First-principles data

When Mg2CdZn2Se5 [I-4m2] is calculated with PBEsol, the K_0 is 55 GPa.